DFT results

Hf2Ta3Sb4 (Cm); WC; density of states within about 0.2 eV of the Fermi energy 0.591 states/eV per atom
simple cubic elemental bismuth (Pm-3m, no. 221); PBEsol+D3(BJ); density of states within about 0.2 eV of the Fermi energy 0.509 states/eV per atom; ⟨v_F⟩ 17.84 10⁵ m/s
Ti6Sb2O (C2/m); DFT-r2SCAN; density of states within about 0.2 eV of the Fermi energy 0.814 states/eV per atom
Cu6InSn (P-6m2, no. 187); DFT-PBEsol; density of states within about 0.2 eV of the Fermi energy 0.290 states/eV per atom
Cd2Zn3Ga3 (R32, no. 155); DFT-HSE06 (remark: doubtful); density of states within about 0.2 eV of the Fermi energy 0.257 states/eV per atom
Al2In2SbTe3 (Imm2); DFT-r2SCAN; density of states within about 0.2 eV of the Fermi energy 0.327 states/eV per atom
FeGa (Pm-3m); GAM; density of states within about 0.2 eV of the Fermi energy 1.161 states/eV per atom; ⟨v_F⟩ 3.080 10⁵ m/s; spin polarisation of the electronic states near the Fermi level -76.26 %; elastic stiffness constant C11 107.6 GPa; elastic stiffness constant C12 136.9 GPa; elastic stiffness constant C44 123.5 GPa
ScRh4In3 (R-3m, no. 166), +4.5% [1-100]/[0001] shear strain; r2SCAN+SOC (remark: doubtful: the average over energy may be far from the value at the Fermi level itself, and can even change the other way); density of states within about 0.2 eV of the Fermi energy 0.464 states/eV per atom
Cu3FeSe2S2 (Cmm2, no. 35); DFT-PBEsol; density of states within about 0.2 eV of the Fermi energy 0.355 states/eV per atom; spin polarisation of the electronic states near the Fermi level 95.71 %; largest local magnetic moment (spin contribution) 2.486 Bohr magnetons
HfPdCu (I4mm, no. 107), -1.5% biaxial (110) strain at constant perpendicular cell length; HISS; density of states within about 0.2 eV of the Fermi energy 0.258 states/eV per atom; ⟨v_F⟩ 7.050 10⁵ m/s; strain energy per atom 9.651 meV atom⁻¹; average of the two in-plane principal stresses (tension taken as positive) -6.714 GPa
FeSi-type chromium monogermanide; rSCAN; density of states within about 0.2 eV of the Fermi energy 0.537 states/eV per atom; spin polarisation of the electronic states near the Fermi level -39.09 %; largest local magnetic moment (spin contribution) 2.089 Bohr magnetons
Co3NiS6 (R-3, no. 148); DFT-PBEsol; density of states within about 0.2 eV of the Fermi energy 0.557 states/eV per atom
rock-salt GaTe (Fm-3m), +0.5% uniaxial strain along [110]; DFT (LDA); density of states within about 0.2 eV of the Fermi energy 0.379 states/eV per atom; ⟨v_F⟩ 11.97 10⁵ m/s; strain energy per atom 0.094 meV atom⁻¹; axial stress under uniaxial loading (tensile positive) 0.267 GPa
NiPtBi3 (P21/m, no. 11), under 4 GPa; HISS+SOC; density of states within about 0.2 eV of the Fermi energy 0.403 states/eV per atom
titanium digermanide (I4/mmm, no. 139); DFT-PBEsol; density of states within about 0.2 eV of the Fermi energy 0.913 states/eV per atom; ⟨v_F⟩ 4.265 10⁵ m/s
MoVS3Se (Pm, no. 6), fixed HfVS3Se cell; DFT-r2SCAN; density of states within about 0.2 eV of the Fermi energy 0.598 states/eV per atom